Calculated properties

Compound & Symmetry & System & Method & Calculated E$_g$ [eV] \\
\hline
PtAg$_3$Zn$_4$ & - & slab cut parallel to the (110) plane, about 8 Å thick, with Cu for the outermost Ag & r2SCAN & 0.00 \\
FrLuS2 & P63/mmc & (11-20) surface, 9.9 Å film & HSE12 & 3.23 \\
CaPdCuGa$_2$ & I-4m2 & (100)-oriented surface, 8.5 Å film & LDA & 0.00 \\
VRh & Cmmm & (100) surface, 14.4 Å film & vdW-DF & 0.00 \\